crystal & space group & case & method & remark & result \\
\hline
monoclinic CrFe5Ni6(100) & C2/m & 18.2 Å slab & MEAM (force field) & - & surface energy 1.94 J/m² \\
rhombohedral Lu3Pd4 & R-3 & - & r2SCAN meta-GGA & - & lattice constant a 12.87 Å; lattice constant c 5.649 Å \\
orthorhombic UPd5Al2 & Fmmm & neutral H_i center, 32-atom simulation cell & DFT (PBEsol) & - & largest shift of a host atom 0.113 Å \\
tetragonal YPdGa2Al4 & P4/mmm & - & WC & - & density of states within about 0.4 eV of the Fermi level 0.220 states/eV per atom \\
monoclinic Ga3Al3P4Sb2 & Cm & Ge_Al center (site 1 of 3), site fraction 1/9 & HSE06 hybrid DFT & - & computed widest gap near the Fermi level 0.917 eV; computed gap between filled and empty levels 0.000 eV \\
monoclinic ordered In0.2Ga0.8As & Cm & - & r2SCAN+D3(BJ) & - & hole mass (harmonic mean over directions) 0.098 m_e \\
tetragonal V5Cr4(110) & I4/mmm & 12.3 Å slab & DFT-LDA & doubtful: it includes the strain energy of another functional's geometry & surface energy 3.31 J/m² \\
tetragonal Mg2AgInSe4 & I-42m & Au_Mg center, Au doping level: 10% & HSE06 hybrid DFT & - & computed widest gap near the Fermi level 1.136 eV; net spin moment of the cell 1 μB; largest spin moment on one atom 0.235 μB \\
orthorhombic potassium tin tribromide(100) & Cmcm & 6.4 Å slab & DFT (PBEsol) & - & mean distance to the nearest neighbour 2.937 Å; distance between the film's outermost nuclei 5.967 Å; shortest distance between two atoms 2.738 Å \\
trigonal Ni2AuIn2 & P3m1 & - & r2SCAN+SOC & - & density of states within about 0.4 eV of the Fermi level 0.538 states/eV per atom \\
tetragonal FeCoPt4Ni2(100) & I4/mmm & 3.8 Å slab & HSE06 hybrid DFT & doubtful: the cells may be in different spin or electronic states, so their differences needn't come from the stated change & net magnetic moment 1.19 μB per atom \\
SnPtS2Se2 & - & neutral Se vacancy (next to 1 Pt and 2 Sn) in a sheet, 36-atom cell & HISS+SOC & doubtful & electron affinity 4.37 eV \\
SrTa2O6 & C2/m & (010) surface, 5.8 Å film & r2SCAN meta-GGA & - & ionization potential 6.66 eV \\
monoclinic Mg2VBr6 & C2/m & - & TASK & - & net magnetic moment 0.33 μB per atom \\
CsRbAuP & P21/m & - & optB88-vdW & - & computed widest gap near the Fermi level 0.739 eV; computed gap between filled and empty levels 0.739 eV \\
rhombohedral potassium metathioborate(10-11) & R-3c & 10.7 Å slab & HSE12s & - & electron affinity 2.38 eV \\
tetragonal RhPt4 & I4/m & - & MVS & doubtful: the average over energy may be far from the value at the Fermi level itself, and can even change the other way & density of states within about 0.4 eV of the Fermi level 1.520 states/eV per atom \\
tetragonal Ba2AuTe2F2 & P-4m2 & - & HSE06 hybrid DFT & - & density of states within about 0.4 eV of the Fermi level 0.374 states/eV per atom \\
trigonal CdZn2Se3 & P3m1 & Cu_Zn center (site 1 of 2), site fraction 1/8 & DFT (PBEsol) & - & computed widest gap near the Fermi level 0.688 eV; computed gap between filled and empty levels 0.000 eV \\
rhombohedral ordered Hf0.25Zr0.75Se2 & R-3m & two-dimensional (2D) nanosheet, 2-layer stack & HSE06+D3 & - & electron affinity 5.08 eV \\
orthorhombic MnCr2B4 & Immm & - & BEEF-vdW & - & density of states within about 0.4 eV of the Fermi level 0.651 states/eV per atom; spin polarisation near the Fermi level 0.54 %; largest spin moment on one atom 1.396 μB \\
Ti5V7 & P-3m1 & (10-10) surface, 8.6 Å film & DFT (PBEsol) & - & surface energy 2.13 J/m² \\
tetragonal Ta3Ru2Al(110) & P4/mmm & 4.2 Å slab & vdW-DF-C09 & - & density of states within about 0.2 eV of the Fermi level 1.072 states/eV per atom \\
rhombohedral AgCu3 & R-3m & Li_Ag center, Li doping level: 12.5% & DFT (PBEsol) & - & density of states within about 0.4 eV of the Fermi level 0.277 states/eV per atom \\
Ni2GaO4 & I41/amd & Pt substituting for Ni, 1 in 8 & HISS & doubtful: the cell isn't fully relaxed & density of states within about 0.4 eV of the Fermi level 0.000 states/eV per atom; net spin moment of the cell 12 μB; largest spin moment on one atom 1.752 μB \\
MgLa4Zn & P4/mmm & Al substituting for Mg, 1 in 4 & rev-vdW-DF2 & - & density of states within about 0.4 eV of the Fermi level 1.184 states/eV per atom \\
Ti6V6CrCu2 & Fmmm & - & r2SCAN meta-GGA & - & formation energy 0.01 eV per atom \\
monoclinic Na2Tl3Br5 & C2/m & - & HSE06 hybrid DFT & - & formation energy -1.27 eV per atom \\
triclinic In8PoS7Se4 & P1 & distant dopant pair & HSE06 hybrid DFT & - & shortest distance between the two Po atoms 6.107 Å \\
cubic ordered SrMg0.5Zn0.5 & Fm-3m & - & SOGGA & - & density of states within about 0.4 eV of the Fermi level 0.814 states/eV per atom \\
cubic Cs2BiF6(110) & Fm-3m & 9.9 Å slab & r2SCAN+SOC & - & density of states within about 0.2 eV of the Fermi level 0.454 states/eV per atom \\
ZrNi6Ge6 & P-31m & Ga substituting for Ge (site 2 of 3), 1 in 18 & DFT (PBEsol) & - & density of states within about 0.4 eV of the Fermi level 0.641 states/eV per atom \\